Simulation summary

surface-hydroxylated m-ZrO<sub>2</sub>(-111) (4.5 OH_br/nm²), surface Zr atom (bonded to H and 6 O; 1.3 Å below the adsorbate-free surface's top heavy atom) beside the adsorbed product of the step O-Zr(C5H5)(NMe2)2* → O-ZrH(C5H5)(NMe2)* + MeN=CH2 (earlier: ZrCp(NMe2)3 binds at O-H and loses NMe2 as HNMe2), surface coverage 0.75 nm⁻²
functional: PBEsol ΔSCF on r2SCAN+rVV10 geometries
remark: its lab check passed, but had no case like this; its calibration, in a metal, may not carry over; the product may have lower forms; less sure for a transition metal in a compound
core-level Zr 3d5/2 binding energy (from the vacuum level of the adsorbate-free surface, calibrated to one measured line): 185.80 eV